DFT results

monoclinic hafnium oxide, Al at the Hf position neighboring interstitial H, defect charge +1, electron spin 1/2, point symmetry ~C1 | DD-PBE0 on HSE06 geometries (remark: a lower, rearranged state exists) | net spin on all the Al atoms 0.00 electrons | net spin on all the H atoms 0.00 electrons | net spin on all the Hf atoms -0.03 electrons | net spin on all the O atoms 1.03 electrons
InGaZnO4 (IGZO) in P2/m, No. 10, P at the O position, ordered cation arrangement, most stable geometry at each charge q | DFT (r2SCAN) (remark: not checked against measurements) | relaxation volume (charge -1, Fermi level at the valence band top) 16.3 Å³ | relaxation volume (charge -1, Fermi level at the conduction band bottom) 13.2 Å³ | slope of the formation energy with tensile biaxial strain in the (001) plane (charge -1, Fermi level at the valence band top) -165 meV/% | slope of the formation energy with tensile strain under uniaxial stress along [100] (charge -1, Fermi level at the valence band top) -48 meV/%
bromellite (beryllium oxide), Si at the Be position, charge state +2, free-carrier scattering neglected, defect concentration 1 × 10²⁰ cm⁻³, T = 300 K, RTA | HSE06 (partly with r²SCAN force constants) + T-matrix and Boltzmann transport (remark: the same calculation in r2SCAN missed its lab check on dopants that give free carriers; the defect's scattering is probably a little low) | phonon frequency (below which 50% of the heat is carried) 7.3 THz | phonon mean free path (below which 50% of the heat is carried) 71 nm
amorphous TiO2 film surface with an areal OH density of 4.1/nm², reaction Ru(EtCp)2 → Ru(EtCp)* + EtCp* (Ru(EtCp)2 = bis(ethylcyclopentadienyl)ruthenium), 1.46 nm² supercell, gas pressure 10 Pa | transition-state theory on HSE06-D3(BJ)//r²SCAN+rVV10 (remark: r2SCAN+rVV10 missed its lab check on sticking probabilities; a higher saddle may lie on the way; one patch of a glass that a learned potential made; the product can fall back, so it assumes a further step that takes 1 s; the saddle covers only part of the step; the saddle may be that of another motion; with estimated vibrations) | log10 of the net rate per site in s⁻¹, ignoring competing reactions (150 °C) -28.3 | log10 of the net rate per site in s⁻¹, ignoring competing reactions (250 °C) -21.2 | log10 of the net rate per site in s⁻¹, ignoring competing reactions (350 °C) -19.6 | log10 of the net rate per site in s⁻¹, ignoring competing reactions (450 °C) -18.9
Rh(CO)2 + F⁺ + 2e⁻ channel in the electron ionization of gas-phase RhF(CO)2 | B2GP-PLYP-D3(BJ)//ωB97X-D3(BJ) (remark: not checked against measurements) | thermochemical threshold energy at 0 K 21.71 eV
Co (cobalt) in P63/mmc, No. 194 | DFT-PBEsol (remark: not checked against measurements) | bulk ballistic conductance per area at 300 K (along [2-1-10]) 1.12 ×10¹⁵ S/m²
Cu2O(100) with 5.6 bridging OH per nm² (a model of copper's native oxide), reaction Ru(EtCp)2 → C14H17Ru* + H* (by C-H scission, and then H2O leaves to the gas; Ru(EtCp)2 = bis(ethylcyclopentadienyl)ruthenium) at a full inhibitor layer of acetylacetone (enol) (bound by Hacac + OH* → C5H7O2* + H2O; 2.8 per nm²), 1.43 nm² cell, gas at 10 Pa | transition-state theory on r²SCAN+rVV10 (remark: not checked against measurements; with estimated vibrations) | Arrhenius activation energy of the reaction from the adsorbed state (250 °C) 2.69 eV | log10 of the prefactor of the reaction from the adsorbed state in s⁻¹ (250 °C) 14.0 | log10 of the rate constant of the reaction from the adsorbed state in s⁻¹ (250 °C) -11.9 | log10 of the reverse rate constant in s⁻¹ (250 °C) 7.3 | Arrhenius activation energy of desorption of the gaseous product (250 °C) 1.53 eV | log10 of the prefactor of desorption of the gaseous product in s⁻¹ (250 °C) 16.5
POI⁻ + O dissociation channel of electron attachment to an isolated PO2I molecule | r²SCAN-D4//ωB97X-D3(BJ) (remark: not checked against measurements) | thermochemical threshold energy at 0 K 3.29 eV